Calculated properties

We ran HSE on ZnAlSiN3 [P21] and found that its theoretical band gap is 4.89 eV. When In4 N1 P3 [#160] is calculated with optB88-vdW, the theoretical band gap is 0.00 eV.